Calculated properties

Compound  Symmetry  Theory  Result  expt.
rhombohedral AgSbTe$_{2}$  -  r2SCAN+rVV10  theoretical density 7.24 g/cc; energy relative to competing phases 11 meV per atom; cohesive energy 2.84 eV/atom; density of states at the Fermi level 0.25 per eV per atom  AgSbTe2 (Fm-3m): density 7.12 g/cm³ (X-ray density)
Sc$_{3}$Sb$_{2}$S  P$\bar{3}$m1, No. 164  r²SCAN  theoretical density 5.00 g/cc; energy relative to competing phases 55 meV per atom; density of states at the Fermi level 0.31 per eV per atom  -
Bi$_{2}$Te  P$\bar{3}$m1, No. 164  r²SCAN  theoretical density 8.89 g/cc; energy relative to competing phases 161 meV per atom; cohesive energy 2.27 eV/atom; density of states at the Fermi level 0.63 per eV per atom  -
BaSbClF$_{6}$  R3m, No. 160  r²SCAN  theoretical density 3.86 g/cc; energy relative to competing phases 15 meV per atom; cohesive energy 4.13 eV/atom  -
P2S  P3121  optB86b-vdW  theoretical density 2.23 g/cc; energy relative to competing phases 136 meV per atom  -
Na2TeO3  Cm  r²SCAN  theoretical density 4.13 g/cc; energy relative to competing phases 56 meV per atom; cohesive energy 3.73 eV/atom  -
SbAsTe$_{2}$I$_{2}$  P3m1, No. 156  r2SCAN+rVV10  theoretical density 5.74 g/cc; energy relative to competing phases 11 meV per atom; cohesive energy 2.48 eV/atom  -
Na$_{2}$N$_{2}$O$_{5}$  P1, No. 1  r²SCAN  theoretical density 2.21 g/cc; energy relative to competing phases 28 meV per atom; cohesive energy 3.84 eV/atom  -
Sc$_{5}$Si$_{3}$  P6$_{3}$/mcm, No. 193  PBE  theoretical density 3.26 g/cc; energy relative to competing phases -107 meV per atom; cohesive energy 5.06 eV/atom; density of states at the Fermi level 0.69 per eV per atom  density 3.3 g/cm³ (Mn5Si3 type)
Sn$_{3}$Sr$_{5}$  I4/mcm, No. 140  r²SCAN  theoretical density 4.33 g/cc; energy relative to competing phases 4 meV per atom; cohesive energy 3.10 eV/atom; density of states at the Fermi level 0.17 per eV per atom  -
Nb$_{2}$LiKO$_{6}$  R3, No. 146  r²SCAN  theoretical density 4.34 g/cc; energy relative to competing phases 57 meV per atom; cohesive energy 5.96 eV/atom  -
Al$_{2}$MgSe$_{4}$  Fd$\bar{3}$m, No. 227  r2SCAN+rVV10  theoretical density 4.24 g/cc; cohesive energy 3.99 eV/atom  -